Calculated properties

HSE06 on r2SCAN geometries run on α-cristobalite SiO2(101) with 4.9 F per nm², then modified (O replaced by 2 F: 3.7 per nm²), recoil ejection of SiF3 from the surface, 1.63 nm² cell, 0 K, initial velocity along the outward normal given to the whole SiF3 unit, which is anchored by 1 Si-O bond and whose Si sits 1.02 Å below the top atom (remark: not checked against measurements) finished: unrelaxed binding energy of SiF3 (cost of removal as a neutral unit, all atoms fixed) = 6.21 eV
PBEsol on r2SCAN geometries run on reconstructed bare m-HfO2 (001), with O swapped for 2 Cl at 0.9 nm⁻², recoil ejection of Cl from the surface, outermost Cl atom with 1 Cl-Hf bond to the surface, recoil along the outward surface normal, 1.06 nm² cell, 0 K (remark: not checked against measurements) finished: neutral Cl removal energy at frozen geometry = 5.72 eV
r2SCAN+rVV10 on r2SCAN geometries run on 2×1 reconstructed Si0.5Ge0.5(100) surface, each dimer atom bearing one H, with F substituted for H at a density of 6.5 per square nanometre, recoil ejection of F from the surface, outermost F atom with 1 F-Si bond to the surface, recoil along the outward surface normal, 1.22 nm² cell, 0 K (remark: not checked against measurements) finished: neutral F removal energy at frozen geometry = 6.71 eV
r2SCAN run on clean Mo(110) surface after addition of 4.8 S/nm², recoil ejection of MoS from the surface, MoS kicked as a unit along the outward surface normal, shared ligands included, bound by 10 Mo-Mo, 1 Mo-S and 2 S-Mo bonds, Mo 1.74 Å below the topmost atom, 0.84 nm² supercell, T = 0 K (remark: this method missed its lab check on differences between elements' cohesive energies) finished: unrelaxed binding energy of MoS (cost of removal as a neutral unit, all atoms fixed) = 10.19 eV
PBEsol on r2SCAN geometries run on TiN(111), with a full layer of F in the places of the next N, recoil ejection of N from the surface, N bonded to 6 Ti atoms of the slab and 2.45 Å lower than the highest atom, initial velocity along the outward normal, 0.93 nm² supercell, T = 0 K (remark: not checked against measurements) finished: neutral N removal energy at frozen geometry = 9.12 eV
PBEsol on r2SCAN geometries run on fluorinated (0001) surface of α-Al2O3, with 5.1 terminal and 5.1 bridging F per nm², recoil ejection of F from the surface, F bonded to 3 Al atoms of the slab and 2.33 Å lower than the highest atom, initial velocity along the outward normal, 1.37 nm² supercell, T = 0 K (remark: not checked against measurements) finished: neutral F removal energy at frozen geometry = 7.97 eV
HSE06 on r2SCAN geometries run on clean (110) surface of InAs, recoil ejection of In from the surface, In bonded to 3 As atoms of the slab and 0.72 Å lower than the highest atom, initial velocity along the outward normal, 1.57 nm² supercell, T = 0 K (remark: not checked against measurements) finished: neutral In removal energy at frozen geometry = 5.46 eV
PBEsol on r2SCAN geometries run on Ge(100)-(2×1), with one H on each dimer atom, recoil ejection of H from the surface, kick 25° from the outward normal at a random open azimuth to the H atom, which has 1 H-Ge bond to the surface and is outermost, 1.28 nm² cell at 0 K (remark: the same calculation in r2SCAN missed its lab check on differences between elements' cohesive energies) finished: neutral H removal energy at frozen geometry = 3.15 eV
r2SCAN+rVV10 on r2SCAN geometries run on initially bare cubic TaN(100), then modified (added O: 5.2 per nm²), recoil ejection of N from the surface, N bonded to 3 Ta atoms of the slab and 0.81 Å lower than the highest atom, initial velocity along the outward normal, 0.77 nm² supercell, T = 0 K (remark: not checked against measurements; r2SCAN probably overstates the slab's magnetism) finished: neutral N removal energy at frozen geometry = 8.18 eV
r2SCAN+rVV10 on r2SCAN geometries run on Si(100)-(2×1), with one Br on each dimer atom, recoil ejection of Si from the surface, kick along the outward normal to the Si atom, which has 4 Si-Si bonds to the surface and lies 3.31 Å below the highest atom, 1.18 nm² cell at 0 K (remark: the same calculation in r2SCAN missed its lab check on differences between elements' cohesive energies) finished: neutral Si removal energy at frozen geometry = 9.00 eV
HSE06 on r2SCAN geometries run on bare β-Si3N4(10-10) after 2 N → 3 O substitution at 0.8 nm⁻², recoil ejection of SiO from the surface, collective kick of the SiO unit (shared ligands in) along the surface normal, outward, 3 Si–N and 1 O–Si bonds to the surface, Si at −1.21 Å relative to the highest atom, 1.32 nm² cell, 0 K (remark: not checked against measurements) finished: unrelaxed binding energy of SiO (cost of removal as a neutral unit, all atoms fixed) = 12.61 eV
r2SCAN+rVV10 on r2SCAN geometries run on surface of amorphous InGaZnO4, initially bare, with 7.7 HCl per nm² added, recoil ejection of ZnCl from the surface, outward-normal kick to the whole ZnCl group incl. shared ligands, 1 Zn-O, 2 Zn-Cl and 1 Cl-Zn bonds to the surface, Zn 0.91 Å below the highest atom, 1.16 nm² cell, 0 K (remark: not checked against measurements; a learned potential made the glass) finished: unrelaxed binding energy of ZnCl (cost of removal as a neutral unit, all atoms fixed) = 7.40 eV